First-principles data

Formula, Case, Theory, Remark, Result
Cu2O(100) with 5.6 bridging OH per nm² (a model of copper's native oxide), "reaction O-H* + HfCl4 → O-HfCl3* + HCl at a full inhibitor layer of ethanol (bound by EtOH + OH* → C2H5O* + H2O; 5.6 per nm²), less one molecule per cell,, 1.43 nm² cell, gas at 10 Pa", transition-state theory on r²SCAN+rVV10, not checked against measurements; with estimated vibrations, "Arrhenius activation energy at 250 °C, relative to the adsorbed state 0.86 eV; log10 of the reverse rate constant in s⁻¹ at 250 °C 10.1; log10 of the reaction probability per surface collision at 250 °C -2.8"
amorphous HfO2 with 6.7 OH/nm², "reaction Hf(NMe2)4 → HfC8H24N4(H)* (in which the surface's O-H bond parts, with what it took from the surface in brackets; Hf(NMe2)4 = tetrakis(dimethylamido)hafnium) at a full inhibitor layer of (dimethylamino)dimethyl(3,3,3-trifluoropropyl)silane (bound by SiMe2(C2H4CF3)(NMe2) + H* → SiC5H10F3* + C2H7N; 1.7 per nm²), less one molecule per cell,, 1.19 nm² supercell", r²SCAN+rVV10, "not checked against measurements; a product has no bond to the surface, and might desorb; one patch of a glass that a learned potential made", energy change of reaction from isolated reactants to adsorbed products -1.25 eV
clean Cu(111), "bis(ethylcyclopentadienyl)ruthenium adsorbed on a full inhibitor layer of 1,2-ethanedithiol (bound by ethanedithiol → C2H5S2* + ½ H2; 6.1 per nm²), less one molecule per cell,, 1.48 nm² supercell", optB88-vdW//r²SCAN+rVV10, not checked against measurements; the reference layer relaxed to a lower form, non-dissociative adsorption energy (negative if bound) -1.05 eV
clean W(110), "reaction [C4H9S]* + ZrCl4 → Cl* + [C4H9S]ZrCl3 at a full inhibitor layer of butanethiol (bound by BuSH → C4H9S* + ½ H2; 6.1 per nm²), A = 1.48 nm², P = 10 Pa", transition-state theory on optB88-vdW//r²SCAN+rVV10, "not checked against measurements; from a constrained structure, not a true saddle; the top may be a constrained point on the way into the layer; with estimated vibrations", log10 of the rate constant from the adsorbed state in s⁻¹ at 250 °C -27.3
"Ru(0001)-(2×2)-O (0.25 ML, hcp sites)", "reaction Ru(tmm)(CO)3 → Ru(tmm)(CO)2* + CO* (Ru(tmm)(CO)3 = tricarbonyl(trimethylenemethane)ruthenium) at a full inhibitor layer of (dimethylamino)trimethylsilane (bound by SiMe3(NMe2) → SiC3H9* + C2H6N*; 1.1 per nm²), 1.76 nm² supercell", optB88-vdW//r²SCAN+rVV10, "not checked against measurements; a higher saddle may lie on the way; from a constrained structure, not a true saddle; the inhibitors move aside, over an unknown barrier", "transition-state energy relative to the separated reactants -0.90 eV; activation barrier relative to the adsorbed state 0.48 eV; inhibitor-induced shift in transition-state energy (inhibited minus uninhibited surface, each at its best site) 1.25 eV"
Si-H-terminated α-cristobalite SiO2(101) (4.9 groups/nm²), "reaction Si-H* + HfCp(NMe2)3 → Si-NMe2* + HfH(C5H5)(NMe2)2 (HfCp(NMe2)3 = (cyclopentadienyl)tris(dimethylamido)hafnium), 1.63 nm² supercell", r²SCAN+rVV10, not checked against measurements, energy change of reaction from isolated reactants to adsorbed products -0.06 eV; reaction energy from the separated reactants to the separated products 0.09 eV; product desorption energy 0.15 eV
bare TiN(100) surface, "reaction SiMe2(C2H4CF3)(NMe2) → C7H15F3NSi* + H* (by C-H scission, on the surface's metal atoms; SiMe2(C2H4CF3)(NMe2) = (dimethylamino)dimethyl(3,3,3-trifluoropropyl)silane), 1.16 nm² supercell", optB88-vdW//r²SCAN+rVV10, not checked against measurements, energy change of reaction from isolated reactants to adsorbed products -1.07 eV
clean Mo(110), "reaction C7H15F3NSi* → CH2* + C6H13F3NSi* at a full inhibitor layer of (dimethylamino)dimethyl(3,3,3-trifluoropropyl)silane (bound by SiMe2(C2H4CF3)(NMe2) → SiC7H15NF3* + ½ H2; 2.0 per nm²), 1.54 nm² supercell", transition-state theory on optB88-vdW//r²SCAN+rVV10, "r2SCAN+rVV10 missed its lab check on layers' densities and losses; faster ways of decomposing weren't searched; the product can fall back, so it assumes a further step that takes 1 s; the products may lie far above their lowest places; the reference surface relaxed to a lower form; with estimated vibrations", "log10(r_net / s⁻¹) per site at 150 °C, competing reactions neglected 1.7; log10(r_net / s⁻¹) per site at 250 °C, competing reactions neglected 1.3; log10(r_net / s⁻¹) per site at 350 °C, competing reactions neglected 1.0; log10(r_net / s⁻¹) per site at 450 °C, competing reactions neglected 0.8"
amorphous WO3 with 4.1 OH/nm² (native-oxide model for W) after O-H* + MoOF4 → O-MoOF3* + HF, "reaction MoOF3* + H2 → MoHOF2* + HF, 1.46 nm² supercell", r²SCAN+rVV10, one patch of a glass that a learned potential made; the precursor's own reaction is doubtful, q_Bader of the reacting Mo atom at the transition state 2.88 e; q_Bader of the reacting F atom at the transition state -0.71 e
amorphous MoO3 with 4.1 OH per nm² (a model of molybdenum's native oxide), "reaction Ru(EtCp)2 → C14H17Ru* + H* (by C-H scission; Ru(EtCp)2 = bis(ethylcyclopentadienyl)ruthenium) at a full inhibitor layer of ethanol (bound by EtOH + OH* → C2H5O* + H2O; 3.4 per nm²), less one molecule per cell,, 1.46 nm² cell", HSE06-D3(BJ)//r²SCAN+rVV10, not checked against measurements; one patch of a glass that a learned potential made, energy change of reaction from isolated reactants to adsorbed products -1.39 eV